Relaxed structures from a DFT study of the ligand transfer O* + SOF2 → O-SOF* + F*, which hands F to a top Hf atom (originally bonded to 6 O) on bare monoclinic HfO2(-111)

They can include metastable forms and reference structures, such as a clean host or a free molecule. Learned potentials proposed many of the starting structures, and made any amorphous part.

A molecule (2 F, 1 O and 1 S atoms), relaxed in r2SCAN+rVV10:
4
pbc="F F F"
S 0.297 0.392 0.164
O -0.692 0.251 1.176
F 0.88 -1.073 -0.108
F -0.485 0.43 -1.232

A slab (2 F, 36 Hf, 73 O and 1 S atoms), relaxed in r2SCAN+rVV10 with the first 36 atoms held:
112
Lattice="11.8704 0 0 -4.9449 11.0328 0 0 0 27.5" pbc="T T F"
O 7.925 3.174 6
O 2.319 6.852 6
O -3.286 10.529 6
O 10.59 0.415 6.448
O 4.985 4.093 6.448
O -0.62 7.771 6.448
O 4.385 0.5 6.553
O -1.22 4.177 6.553
O 5.045 7.855 6.553
O 8.164 0.628 6.949
Hf 9.442 2.306 6.904
O 2.559 4.306 6.949
Hf 3.837 5.984 6.904
O -3.046 7.983 6.949
Hf -1.768 9.662 6.904
O 1.771 1.988 7.136
O 8.036 5.665 7.136
O 2.431 9.343 7.136
Hf 3.791 2.556 7.16
Hf -1.815 6.234 7.16
Hf 4.451 9.911 7.16
Hf 6.25 0.095 7.445
Hf 0.579 0.316 7.425
Hf 0.645 3.773 7.445
Hf 6.844 3.994 7.425
Hf 6.91 7.45 7.445
Hf 1.239 7.671 7.425
O 5.826 2.099 7.943
O 0.221 5.776 7.943
O 6.486 9.454 7.943
O -0.571 2.208 8.154
O 5.695 5.886 8.154
O 0.089 9.564 8.154
O 8.513 3.061 8.492
O 2.908 6.738 8.492
O -2.697 10.416 8.492
O 3.734 2.887 9.131
O -1.878 6.55 9.126
O 4.392 10.236 9.135
O 6.638 0.173 9.502
O 1.027 3.847 9.502
O 7.288 7.539 9.493
O 0.228 0.266 9.73
O 6.492 3.937 9.732
O 0.89 7.618 9.729
Hf 5.486 2.024 10.032
Hf -0.109 5.701 10.043
Hf 6.138 9.376 10.033
O 4.224 0.427 10.217
O 4.87 7.786 10.224
Hf -0.298 2.235 10.295
O -1.379 4.104 10.26
Hf 5.984 5.918 10.268
Hf 0.377 9.588 10.276
O 9.625 1.663 10.541
Hf 8.536 3.528 10.495
Hf 2.924 7.195 10.52
O -1.578 9.039 10.538
Hf -2.669 10.881 10.473
O 4.048 5.348 10.565
Hf 2.769 3.78 10.741
Hf -2.842 7.441 10.727
Hf 8.369 0.067 10.751
O 1.773 1.833 11.045
O 8.032 5.509 11.039
O 2.426 9.177 11.062
O 7.223 1.914 11.287
O 1.623 5.591 11.28
O -3.991 9.284 11.274
O 4.522 2.892 11.635
O -1.083 6.652 11.594
O 5.194 10.266 11.65
O -0.307 2.536 12.339
O 6.011 6.408 12.269
O 0.382 10 12.302
O 8.849 3.546 12.623
O -2.395 10.931 12.602
O 3.163 7.207 12.664
O 2.421 3.649 12.819
O -3.182 7.365 12.813
O 3.084 11.014 12.842
Hf 1.485 1.709 13.229
Hf 7.61 1.977 13.341
Hf 7.652 5.469 13.34
Hf -3.608 9.358 13.334
Hf 1.972 5.615 13.441
Hf 2.063 9.085 13.366
O -0.038 5.074 13.467
Hf 4.481 3.217 13.604
O 6.505 3.772 13.62
Hf -1.157 6.881 13.572
Hf 5.133 10.569 13.624
O 0.248 0.12 13.734
O 5.705 1.451 13.833
O 0.861 7.4 13.761
O 6.352 8.827 13.804
Hf -1.27 3.499 13.858
Hf 5.061 7.132 13.857
Hf -0.518 10.796 13.891
O 3.982 5.234 14.129
O -1.75 8.971 14.215
O 9.478 1.59 14.252
O 3.271 1.665 14.316
O -2.368 5.378 14.295
O 3.933 9.027 14.316
O 0.491 2.693 14.77
O 6.595 6.291 14.764
O 0.997 9.941 14.786
O 1.657 4.748 15.482
F -0.808 4.076 16.04
S 0.915 3.707 16.232
F 0.74 4.666 17.604

A slab (2 F, 36 Hf, 73 O and 1 S atoms), relaxed in r2SCAN+rVV10 with the first 36 atoms held:
112
Lattice="11.8704 0 0 -4.9449 11.0328 0 0 0 27.5" pbc="T T F"
O 7.925 3.174 6
O 2.319 6.852 6
O -3.286 10.529 6
O 10.59 0.415 6.448
O 4.985 4.093 6.448
O -0.62 7.771 6.448
O 4.385 0.5 6.553
O -1.22 4.177 6.553
O 5.045 7.855 6.553
O 8.164 0.628 6.949
Hf 9.442 2.306 6.904
O 2.559 4.306 6.949
Hf 3.837 5.984 6.904
O -3.046 7.983 6.949
Hf -1.768 9.662 6.904
O 1.771 1.988 7.136
O 8.036 5.665 7.136
O 2.431 9.343 7.136
Hf 3.791 2.556 7.16
Hf -1.815 6.234 7.16
Hf 4.451 9.911 7.16
Hf 6.25 0.095 7.445
Hf 0.579 0.316 7.425
Hf 0.645 3.773 7.445
Hf 6.844 3.994 7.425
Hf 6.91 7.45 7.445
Hf 1.239 7.671 7.425
O 5.826 2.099 7.943
O 0.221 5.776 7.943
O 6.486 9.454 7.943
O -0.571 2.208 8.154
O 5.695 5.886 8.154
O 0.089 9.564 8.154
O 8.513 3.061 8.492
O 2.908 6.738 8.492
O -2.697 10.416 8.492
O 3.738 2.891 9.13
O -1.871 6.561 9.13
O 4.396 10.247 9.129
O 6.637 0.182 9.498
O 1.03 3.859 9.501
O 7.297 7.536 9.496
O 0.226 0.268 9.737
O 6.491 3.939 9.732
O 0.884 7.616 9.73
Hf 5.487 2.023 10.031
Hf -0.118 5.701 10.032
Hf 6.146 9.382 10.032
O 4.216 0.429 10.197
O -1.388 4.106 10.219
O 4.875 7.786 10.195
Hf -0.292 2.247 10.306
Hf 5.98 5.917 10.272
Hf 0.375 9.593 10.273
Hf 8.539 3.535 10.501
Hf 2.934 7.217 10.499
Hf -2.671 10.887 10.487
O 9.637 1.671 10.574
O 4.04 5.348 10.573
O -1.57 9.025 10.567
Hf 8.372 0.074 10.74
Hf 2.771 3.761 10.736
Hf -2.84 7.433 10.738
O 1.772 1.836 11.038
O 8.026 5.511 11.044
O 2.421 9.188 11.036
O 7.225 1.924 11.28
O 1.616 5.596 11.277
O -3.989 9.278 11.272
O 4.517 2.882 11.641
O -1.084 6.573 11.639
O 5.175 10.242 11.641
O -0.264 2.677 12.327
O 5.998 6.402 12.278
O 0.393 10.06 12.283
O 8.841 3.57 12.642
O 3.214 7.24 12.62
O -2.389 10.931 12.611
O 2.43 3.673 12.821
O -3.184 7.367 12.817
O 3.068 11.019 12.82
Hf 1.445 1.742 13.278
Hf 7.612 1.99 13.328
Hf 7.66 5.468 13.34
Hf 1.999 5.671 13.329
Hf 2.072 9.13 13.346
Hf -3.608 9.357 13.328
O 0.226 0.108 13.637
Hf 4.467 3.22 13.611
O 6.484 3.785 13.614
Hf -1.143 6.913 13.606
O 0.879 7.456 13.642
Hf 5.123 10.579 13.613
O 5.701 1.468 13.836
O 0.083 5.134 13.838
O 6.357 8.822 13.829
Hf -1.252 3.514 13.932
Hf 5.07 7.153 13.871
Hf -0.521 10.821 13.875
O 9.485 1.557 14.171
O 3.862 5.269 14.221
O -1.738 8.959 14.215
O 3.276 1.674 14.312
O -2.349 5.398 14.285
O 3.928 9.035 14.321
O 0.431 2.578 14.789
O 6.583 6.275 14.769
O 0.992 9.949 14.773
O -1.404 3.413 16.126
F 11.35 1.146 16.581
S -0.214 2.717 16.695
F -0.783 2.691 18.236

A slab (2 F, 36 Hf, 73 O and 1 S atoms), relaxed in r2SCAN+rVV10 with the first 36 atoms held:
112
Lattice="11.8704 0 0 -4.9449 11.0328 0 0 0 27.5" pbc="T T F"
O 7.925 3.174 6
O 2.319 6.852 6
O -3.286 10.529 6
O 10.59 0.415 6.448
O 4.985 4.093 6.448
O -0.62 7.771 6.448
O 4.385 0.5 6.553
O -1.22 4.177 6.553
O 5.045 7.855 6.553
O 8.164 0.628 6.949
Hf 9.442 2.306 6.904
O 2.559 4.306 6.949
Hf 3.837 5.984 6.904
O -3.046 7.983 6.949
Hf -1.768 9.662 6.904
O 1.771 1.988 7.136
O 8.036 5.665 7.136
O 2.431 9.343 7.136
Hf 3.791 2.556 7.16
Hf -1.815 6.234 7.16
Hf 4.451 9.911 7.16
Hf 6.25 0.095 7.445
Hf 0.579 0.316 7.425
Hf 0.645 3.773 7.445
Hf 6.844 3.994 7.425
Hf 6.91 7.45 7.445
Hf 1.239 7.671 7.425
O 5.826 2.099 7.943
O 0.221 5.776 7.943
O 6.486 9.454 7.943
O -0.571 2.208 8.154
O 5.695 5.886 8.154
O 0.089 9.564 8.154
O 8.513 3.061 8.492
O 2.908 6.738 8.492
O -2.697 10.416 8.492
O 3.735 2.884 9.131
O -1.87 6.576 9.131
O 4.395 10.244 9.13
O 6.634 0.18 9.496
O 1.032 3.854 9.496
O 7.297 7.536 9.499
O 0.227 0.261 9.733
O 6.491 3.938 9.734
O 0.887 7.618 9.732
Hf 5.485 2.018 10.034
Hf -0.122 5.703 10.03
Hf 6.151 9.38 10.045
O 4.211 0.428 10.214
O -1.39 4.109 10.195
O 4.88 7.784 10.215
Hf -0.29 2.237 10.268
Hf 5.982 5.913 10.273
Hf 0.376 9.593 10.27
Hf 8.538 3.541 10.497
Hf 2.936 7.213 10.498
Hf -2.678 10.876 10.507
O 9.639 1.676 10.566
O 4.034 5.343 10.559
O -1.564 9.026 10.578
Hf 8.376 0.077 10.741
Hf 2.77 3.755 10.735
Hf -2.845 7.439 10.752
O 1.762 1.828 11.049
O 8.033 5.52 11.042
O 2.426 9.19 11.043
O 7.22 1.916 11.279
O 1.616 5.592 11.275
O -3.986 9.274 11.293
O 4.521 2.89 11.646
O -1.091 6.563 11.64
O 5.174 10.265 11.636
O -0.266 2.711 12.277
O 5.988 6.332 12.286
O 0.412 10.077 12.276
O 8.816 3.572 12.615
O 3.224 7.234 12.613
O -2.419 10.916 12.652
O 2.427 3.671 12.825
O -3.188 7.352 12.847
O 3.088 11.031 12.839
Hf 1.418 1.79 13.315
Hf 7.606 2.008 13.331
Hf 2.009 5.674 13.327
Hf 2.07 9.126 13.343
Hf 7.674 5.457 13.355
Hf -3.587 9.339 13.402
Hf 4.465 3.216 13.619
Hf -1.129 6.887 13.608
O 0.892 7.454 13.638
Hf 5.092 10.561 13.623
O 0.198 0.128 13.688
O 6.486 3.785 13.675
O 6.316 8.811 13.696
O 5.69 1.469 13.826
O 0.1 5.135 13.828
Hf -1.196 3.467 13.866
Hf 5.074 7.144 13.857
Hf -0.516 10.813 13.861
O 9.461 1.619 14.227
O 3.863 5.261 14.229
O -1.645 8.911 14.154
O 3.258 1.678 14.335
O -2.331 5.347 14.328
O 3.913 9.02 14.332
O 0.331 2.595 14.769
O 6.601 6.305 14.775
O 0.999 9.957 14.772
O -3.766 9.714 15.77
F 5.805 10.57 16.015
S -4.46 10.91 16.201
F -4.567 10.686 17.767

A slab (2 F, 36 Hf, 73 O and 1 S atoms), relaxed in r2SCAN+rVV10 with the first 36 atoms held:
112
Lattice="11.8704 0 0 -4.9449 11.0328 0 0 0 27.5" pbc="T T F"
O 7.925 3.174 6
O 2.319 6.852 6
O -3.286 10.529 6
O 10.59 0.415 6.448
O 4.985 4.093 6.448
O -0.62 7.771 6.448
O 4.385 0.5 6.553
O -1.22 4.177 6.553
O 5.045 7.855 6.553
O 8.164 0.628 6.949
Hf 9.442 2.306 6.904
O 2.559 4.306 6.949
Hf 3.837 5.984 6.904
O -3.046 7.983 6.949
Hf -1.768 9.662 6.904
O 1.771 1.988 7.136
O 8.036 5.665 7.136
O 2.431 9.343 7.136
Hf 3.791 2.556 7.16
Hf -1.815 6.234 7.16
Hf 4.451 9.911 7.16
Hf 6.25 0.095 7.445
Hf 0.579 0.316 7.425
Hf 0.645 3.773 7.445
Hf 6.844 3.994 7.425
Hf 6.91 7.45 7.445
Hf 1.239 7.671 7.425
O 5.826 2.099 7.943
O 0.221 5.776 7.943
O 6.486 9.454 7.943
O -0.571 2.208 8.154
O 5.695 5.886 8.154
O 0.089 9.564 8.154
O 8.513 3.061 8.492
O 2.908 6.738 8.492
O -2.697 10.416 8.492
O 3.735 2.882 9.132
O -1.869 6.586 9.132
O 4.394 10.261 9.129
O 6.641 0.184 9.499
O 1.034 3.846 9.499
O 7.296 7.529 9.496
O 0.23 0.274 9.729
O 6.491 3.938 9.732
O 0.893 7.623 9.737
Hf 5.487 2.011 10.035
Hf -0.126 5.709 10.028
Hf 6.149 9.387 10.059
O 4.21 0.426 10.203
O -1.393 4.113 10.182
O 4.877 7.784 10.198
Hf -0.299 2.241 10.272
Hf 5.986 5.922 10.266
Hf 0.387 9.605 10.275
Hf 8.529 3.55 10.48
Hf 2.938 7.217 10.497
Hf -2.677 10.843 10.491
O 9.642 1.691 10.581
O 4.034 5.343 10.555
O -1.545 9.022 10.582
Hf 2.778 3.77 10.727
Hf 8.396 0.074 10.762
Hf -2.853 7.454 10.764
O 8.03 5.528 11.039
O 1.773 1.81 11.062
O 2.435 9.196 11.056
O 7.224 1.924 11.291
O 1.611 5.587 11.274
O -3.975 9.277 11.262
O 4.519 2.884 11.647
O -1.096 6.55 11.647
O 5.156 10.248 11.636
O -0.238 2.758 12.289
O 5.985 6.359 12.272
O 0.448 10.134 12.272
O 8.847 3.598 12.588
O 3.229 7.215 12.599
O -2.383 10.918 12.645
O 2.418 3.66 12.818
O 8.075 0.027 12.886
O -3.189 7.38 12.861
Hf 1.498 1.703 13.19
Hf 7.602 2.025 13.338
Hf 7.653 5.503 13.345
Hf 2.004 5.658 13.327
Hf 2.092 9.125 13.334
O 0.18 0.188 13.471
Hf -3.588 9.371 13.478
Hf 4.469 3.23 13.616
O 6.493 3.809 13.616
Hf -1.112 6.904 13.606
O 0.904 7.446 13.602
O 6.311 8.82 13.66
Hf 5.132 10.569 13.682
Hf -1.298 3.514 13.789
Hf 5.057 7.171 13.843
O 5.71 1.495 13.889
O 0.114 5.104 13.903
Hf -0.489 10.804 13.88
O -1.551 8.9 14.083
O 9.476 1.749 14.248
O 3.862 5.251 14.218
O 3.255 1.684 14.296
O -2.336 5.344 14.299
O 3.91 8.984 14.31
F 0.351 2.576 14.76
O 6.588 6.324 14.768
O 1.031 9.948 14.771
F -3.609 9.744 15.484
O 5.677 10.593 15.874
S 6.76 10.538 16.863
O 0.473 0.753 17.148

A slab (2 F, 36 Hf, 73 O and 1 S atoms), relaxed in r2SCAN+rVV10 with the first 36 atoms held:
112
Lattice="11.8704 0 0 -4.9449 11.0328 0 0 0 27.5" pbc="T T F"
O 7.925 3.174 6
O 2.319 6.852 6
O -3.286 10.529 6
O 10.59 0.415 6.448
O 4.985 4.093 6.448
O -0.62 7.771 6.448
O 4.385 0.5 6.553
O -1.22 4.177 6.553
O 5.045 7.855 6.553
O 8.164 0.628 6.949
Hf 9.442 2.306 6.904
O 2.559 4.306 6.949
Hf 3.837 5.984 6.904
O -3.046 7.983 6.949
Hf -1.768 9.662 6.904
O 1.771 1.988 7.136
O 8.036 5.665 7.136
O 2.431 9.343 7.136
Hf 3.791 2.556 7.16
Hf -1.815 6.234 7.16
Hf 4.451 9.911 7.16
Hf 6.25 0.095 7.445
Hf 0.579 0.316 7.425
Hf 0.645 3.773 7.445
Hf 6.844 3.994 7.425
Hf 6.91 7.45 7.445
Hf 1.239 7.671 7.425
O 5.826 2.099 7.943
O 0.221 5.776 7.943
O 6.486 9.454 7.943
O -0.571 2.208 8.154
O 5.695 5.886 8.154
O 0.089 9.564 8.154
O 8.513 3.061 8.492
O 2.908 6.738 8.492
O -2.697 10.416 8.492
O 3.732 2.89 9.131
O -1.879 6.535 9.126
O 4.395 10.244 9.129
O 6.637 0.176 9.5
O 1.027 3.847 9.51
O 7.29 7.54 9.492
O 0.23 0.278 9.735
O 6.491 3.938 9.729
O 0.885 7.612 9.726
Hf 5.483 2.025 10.027
Hf -0.106 5.7 10.043
Hf 6.14 9.38 10.03
O 4.227 0.426 10.213
O 4.867 7.789 10.209
Hf -0.301 2.245 10.345
O -1.373 4.098 10.291
Hf 5.985 5.921 10.264
Hf 0.379 9.586 10.273
Hf 8.535 3.531 10.497
Hf 2.923 7.197 10.516
O -1.578 9.035 10.527
Hf -2.667 10.873 10.459
O 9.628 1.671 10.565
O 4.048 5.349 10.568
Hf 8.368 0.066 10.741
Hf 2.77 3.788 10.746
Hf -2.841 7.443 10.724
O 1.789 1.829 11.046
O 8.033 5.507 11.035
O 2.422 9.173 11.037
O 7.226 1.924 11.279
O 1.617 5.589 11.293
O -3.989 9.298 11.265
O 4.517 2.89 11.629
O -1.075 6.643 11.597
O 5.191 10.266 11.636
O 6.022 6.435 12.253
O 0.37 9.983 12.3
O -0.258 2.52 12.418
O -2.388 10.935 12.587
O 8.834 3.566 12.653
O 3.164 7.218 12.654
O 2.414 3.645 12.833
O -3.183 7.391 12.789
O 3.037 10.982 12.804
Hf 1.514 1.673 13.177
Hf 7.609 1.956 13.327
Hf 7.641 5.483 13.33
Hf -3.606 9.361 13.332
Hf 1.976 5.624 13.447
Hf 2.073 9.087 13.353
Hf 4.499 3.222 13.591
O 6.504 3.77 13.599
O -0.029 5.072 13.591
Hf -1.145 6.909 13.568
Hf 5.13 10.571 13.606
O 0.273 0.136 13.774
O 5.706 1.446 13.833
Hf 5.064 7.145 13.845
O 0.876 7.406 13.753
O 6.368 8.829 13.796
Hf -1.378 3.555 13.944
Hf -0.506 10.79 13.895
O 9.486 1.49 14.108
O 4.012 5.24 14.078
O -2.387 5.466 14.249
O -1.749 8.982 14.22
O 3.276 1.665 14.312
O 3.938 9.028 14.31
O 6.583 6.296 14.758
O 1.004 9.938 14.784
O 0.649 2.733 14.973
O 1.811 4.809 15.535
F 10.04 3.429 15.806
S 1.512 3.441 16.029
F 0.414 3.75 17.137
